Simulation summary

compound; symmetry; case; method; remark; result
LuTiSeO6; P312; under 4 GPa; revPBE; doubtful: the average over energy may be far from the value at the Fermi level itself, and can even change the other way; density of states within about 0.2 eV of the Fermi energy 0.486 states/eV per atom
ordered Mo0.75W0.25S2; Imm2; -; PBE; doubtful; CBM effective mass 0.58 m_e
MgZnO2; Pmma; +2% biaxial strain in the (100) plane; PBE+D3(BJ); -; static k value 10.0
Mn3NiV8O16; Cm; -; PBE+U; -; cell volume per atom 11.6 Å3/atom
Sn2Ge2SSe3; Pm; +1.8% [010]/[001] shear strain; LDA; -; "hole eff. mass (directional harmonic avg.) 0.344 m_e; strain energy 0.390 meV atom⁻¹; tangential stress 0.300 GPa"
Ca2AsH; P-6m2; at 6 GPa; LDA; -; CBM effective mass 1.30 m_e
NaAg3Li4S4; P-43m; +1% biaxial strain in the (001) plane; LDA; -; cell volume per atom 17.3 Å3/atom
SnSi4Ge5; I-4m2; -; PBE; -; cell volume per atom 23.3 Å3/atom